Calculated properties

MnSr2O3Cl (P4/nmm, no. 129) by r²SCAN+U => Mn-site V_zz -3.86 ×10²¹ V/m², EFG asymmetry parameter η at the Mn site 0.00, Mn NQCC (absolute value) 30.8 MHz, highest ν_NQR(Mn) 9.25 MHz, Cl-site V_zz 0.24 ×10²¹ V/m², EFG asymmetry parameter η at the Cl site 0.00
GaCs2P3O10 (P2_1/c, no. 14) by HSE06 => calculated minimum direct band gap 6.35 eV, calculated E_g^SOC 6.31 eV
Ta2YbB6 (P6/mmm, no. 191) by r2SCAN => Re(ε) at 633 nm 0.82, imaginary part of the relative permittivity at 633 nm 20
Mn5O9F (P1, no. 1) by r²SCAN+U+rVV10 => hole mass along an axis tilted 5° from [01−1] 5.1 mₑ, hole mass along an axis tilted 15° from [1−1−1] 21 mₑ, hole eff. mass (18° from a) 29 mₑ
HgTlRbCl4 (P2_1/m, no. 11) by r²SCAN+rVV10 => effective mass of holes in the b direction 2.5 mₑ, hole mass along an axis tilted 6° from [101] 5.9 mₑ, hole mass along an axis tilted 17° from [10−1] 23 mₑ
La2O2S (lanthanum oxysulphide) (P6_3/mmc, no. 194) by r2SCAN => La-site V_zz -0.06 ×10²¹ V/m², EFG asymmetry parameter η at the La site 0.00, La NQCC (absolute value) 0.299 MHz, highest ν_NQR(La) 0.064 MHz, O-site V_zz -0.96 ×10²¹ V/m², EFG asymmetry parameter η at the O site 0.00
CoFeTaSc (F-43m, no. 216) by r2SCAN => formation energy from the elements -0.11 eV atom⁻¹
PrRbSe2 (R-3m, no. 166) by r²SCAN+rVV10 => Rb-site V_zz -4.07 ×10²¹ V/m², EFG asymmetry parameter η at the Rb site 0.00, Rb NQCC (absolute value) 13.1 MHz, highest ν_NQR(Rb) 6.57 MHz, Se-site V_zz 0.15 ×10²¹ V/m², EFG asymmetry parameter η at the Se site 0.00